First-principles data

Mg₂HgZn₃Te₆ (P3m1, trigonal) | r2SCAN | formation energy: -0.65 eV per atom
AgGaSO₅ (C2/c, monoclinic) | MACE-MPA-0 (machine-learned potential) | formation energy: -1.36 eV per atom
NaCdP (F-43m) | SOGGA | formation energy: -0.23 eV per atom
Ta₄VC₂N₃ (P3m1, trigonal) | mBEEF | formation energy: -0.77 eV per atom
Au₂CaSiS₄ (Pmn2₁, orthorhombic) | vdW-DF2 | formation energy: -0.87 eV per atom
Al3N2Sb (P3m1) | TPSS | formation energy: -0.79 eV per atom
Cs₃LaLu₂S₆ (Cm, monoclinic) | LDA | formation energy: -1.95 eV per atom
MoWSe₂Te₂ (P6̄m2, hexagonal) | PBEsol (remark: doubtful: it includes the strain energy of another functional's geometry) | formation energy: -0.34 eV per atom
TaNbW2C2 (Pm) | r2SCAN+rVV10 | formation energy: -0.37 eV per atom
LuScIn (P4/nmm, tetragonal) | PET-OMAD-S (machine-learned potential) | formation energy: -0.32 eV per atom
Zr₂CSb (P6₃/mmc, hexagonal) | AM05 | formation energy: -0.88 eV per atom
ScTaP₂ (R3̄m, rhombohedral) | PET-OMAD-S (machine-learned potential) | formation energy: -1.12 eV per atom